HSE06 run on hydrogen interstitial near the heterointerface of an amorphous SiO2 film on amorphous InGaZnO4, distance to interface 2 = 4.0 Å, in a-InGaZnO4, CN(O) = 1 at q = +1, CN(Ga) = 1 at q = -1 (remark: one site in one model; a metastable level; this method missed its lab check; includes rebonding) finished: E − EV of amorphous InGaZnO4 for the vertical 0 → -1 transition = 3.61 eV, relaxation energy after the vertical transition from charge 0 to -1 = 2.03 eV, offset ΔQ of the potential energy minima in the configuration coordinate diagram, 0/-1 = 9.1 amu^½ Å